Within r2SCAN+rVV10, a neutral Li-on-Cd antisite in LiCdBO3 (P-6) (36-atom cell, from the pure elements) (remark: doubtful: it includes the strain energy of another functional's geometry) is found to have a formation energy of 0.40 eV.
Within r2SCAN meta-GGA, a neutral yttrium antisite on the palladium site (site 1 of 3) in Ga3 Ge1 Pd4 Y2 (P4̄m2, No. 115) (supercell of 30 atoms) is found to have a density of states within about 0.4 eV of the Fermi level of 0.464 states/eV per atom.
Within r2SCAN0, a selenium atom occupying a sulfur lattice site in celestine (strontium sulfate) (Pnma, No. 62) (x_Se = 12.5%) is found to have a calculated widest gap near the Fermi level of 8.594 eV and a calculated gap between filled and empty levels of 8.594 eV.
Rh7 V3 (C2/m, No. 12) was studied in SevenNet-l3i5 (machine-learned potential) (remark: doubtful: it relaxed to a cell whose proportions differ from the given one's by over 8%), where its shear modulus (Hill average) equals 61.86 GPa, its Young's modulus (Hill average) equals 170.0 GPa, its Poisson's ratio (Hill average) equals 0.374, its longitudinal speed of sound in a polycrystal equals 5.447 km/s, its transverse speed of sound in a polycrystal equals 2.443 km/s and its elastic Debye temperature equals 340.5 K.
The (110) surface plane of S4 Sn1 V1 (Imma, No. 74) (film thickness 7.4 Å) was studied in HSEsol (remark: doubtful), where its magnetic moment equals 0.11 μB per atom.
A neutral missing oxygen atom (next to 2 Hf and 1 Ti) in Hf1 O8 Si1 Ti2 (P2/m, No. 10) (supercell of 48 atoms) was studied in r2SCAN+rVV10, where its calculated widest gap near the Fermi level equals 1.718 eV and its calculated gap between filled and empty levels equals 0.093 eV.
A neutral germanium antisite on the carbon site (site 1 of 2) in 4H-germanium carbide (32-atom cell, C-rich growth conditions) was studied in SevenNet-l3i5 (machine-learned potential), where its formation energy equals 1.19 eV.
The (110) surface plane of XA-type Mn₂CoGa (film thickness 4.0 Å) was studied in DFT (PBEsol), where its density of states within about 0.2 eV of the Fermi level equals 0.665 states/eV per atom, its spin polarisation near the Fermi level equals -33.93 % and its largest spin moment on one atom equals 3.765 μB.
The (001) surface plane of Ga1 La2 Te1 (Cmcm, No. 63) (film thickness 8.7 Å) was studied in r2SCAN meta-GGA, where its calculated band gap equals 0.00 eV.
Fe substituting for Zn (site 5 of 5) in CdZn5S2Se4 (P1) (1 in 10) was studied in r2SCAN meta-GGA, where its substitution energy equals 1.13 eV.
Within DFT (PBEsol), Ba4Na4Se3SF4 (I4mm) is found to have an energy of mixing from BaNaSeF and BaNaSF in the P4/nmm structure of 2.137 meV/atom.
Within HSE06 hybrid DFT, an antimony atom occupying a tellurium lattice site in Ac1 Cs1 Te2 (R3̄m, No. 166) (x_Sb = 12.5%) (remark: doubtful: the cells may be in different spin or electronic states, so their differences needn't come from the stated change) is found to have a calculated widest gap near the Fermi level of 1.582 eV and a calculated gap between filled and empty levels of 0.000 eV.
Within MS-PBEl, the (100) surface plane of Ba2 Cu1 O3 (Immm, No. 71) (film thickness 9.4 Å) is found to have a work function of 2.66 eV.
Within r2SCAN+D3(BJ), TiMo3S8 (Pmm2) is found to have a lattice constant a of 3.196 Å, a lattice constant b of 12.17 Å and a lattice constant c of 5.575 Å.
Within r2SCAN meta-GGA, Pd5 Zn4 Zr1 (P4/mmm, No. 123) is found to have a density of states within about 0.2 eV of the Fermi level of 0.437 states/eV per atom.
A carbon atom occupying an oxygen lattice site (site 3 of 4) in Al3 La4 O10 (I4/mmm, No. 139) (x_C = 10%) was studied in r2SCAN+D3(BJ)-ATM, where its density of states within about 0.4 eV of the Fermi level equals 0.157 states/eV per atom.
Within DFT (PBEsol), a neutral missing tantalum atom (next to 5 Si, 6 Ta and 4 V) in Si6 Ta5 V5 (Amm2, No. 38) (supercell of 32 atoms) is found to have a density of states within about 0.4 eV of the Fermi level of 0.685 states/eV per atom.
Within mBEEF, Be1 P2 Rb4 (R3̄m, No. 166) is found to have an electron effective mass of 0.35 electron masses.
The (100) surface plane of Co1 Ni2 Si5 V1 (Imm2, No. 44) (film thickness 7.6 Å) was studied in r2SCAN meta-GGA, where its density of states within about 0.2 eV of the Fermi level equals 0.347 states/eV per atom.
La2FeCoGe4 (Pm) was studied in DFT-LDA, where its density of states within about 0.4 eV of the Fermi level equals 0.897 states/eV per atom and its largest spin moment on one atom equals 0.000 μB.
BaPdO3 (P63mc) was studied in DFT (PBEsol), where its elastic constant C33 equals 199.3 GPa, its elastic constant C44 equals 11.85 GPa, its Poisson's ratio (Hill average) equals 0.321, its longitudinal speed of sound in a polycrystal equals 4.040 km/s, its transverse speed of sound in a polycrystal equals 2.073 km/s and its elastic Debye temperature equals 281.5 K.
Within r2SCAN meta-GGA, Ru4Sb3AsS4 (P1) is found to have a formation energy of -0.52 eV per atom.
The (010) surface plane of C1 Hf4 N1 (Cmmm, No. 65) (film thickness 11.3 Å) was studied in DFT (PBEsol), where its density of states within about 0.2 eV of the Fermi level equals 0.733 states/eV per atom.
A (010) film of CuInS2 (about 8 Å thick (on the ordered crystal's own axes), with O for the outermost S) was studied in HISS, where its calculated band gap equals 1.95 eV.
The (101̄1) surface plane of In3 Mg2 (R3̄m, No. 166) (film thickness 11.5 Å) was studied in EV93, where its work function equals 3.34 eV.
Co7 Ni2 (P3̄1m, No. 162) was studied in EAM (force field), where its volume equals 11.5 Å³ per atom.
Se substituting for Te in Ga4SnSb2Te (I-42m) (1 in 4) was studied in r2SCAN+D3(BJ)-ATM, where its calculated widest gap near the Fermi level equals 0.370 eV and its calculated gap between filled and empty levels equals 0.370 eV.
The (100) surface of ZrTiGeSi3 (C2) (8.7 Å film) was studied in MACE-MPA-0 (machine-learned potential), where its surface energy equals 1.53 J/m².
A neutral missing aluminum atom in Al2 As1 Sb1 (R3̄m, No. 166) (28 atoms per supercell, pure elements as reference) was studied in HSE06 hybrid DFT (remark: doubtful: it includes the strain energy of another functional's geometry), where its formation energy equals 0.39 eV.
Within DFT (PBEsol), a neutral O vacancy (site 1 of 5) in ZnTe2V2O10 (P-1) (30-atom cell, from the pure elements) is found to have a formation energy of 3.66 eV.
Within DFT (PBEsol), neutral copper in an interstitial position in Li2 Mn1 S4 Sc1 (P2/m, No. 10) (32 atoms per supercell, pure elements as reference) is found to have a formation energy of 0.44 eV.
A (110)-cut slab of Cl6 Cs2 Mn1 Tl1 (roughly 8 angstroms thick, using the ordered phase's crystallographic axes, outermost chlorine atoms replaced by fluorine) was studied in HSEsol, where its ionization energy equals 6.31 eV.